At the PBEsol at r2SCAN's lattice level, the lanthanum–hydrogen complex (La_Zr–H_i) in zircon-type ZrSiO4 (charge 0, C1 symmetry) shows a H–O bond length at the defect (96-site supercell, single k-point) of 1.027 Å and a hydrogen–oxygen contact distance to the closest acceptor in front of the defect's H (supercell of 96 sites, single-k-point sampling) of 1.7 Å.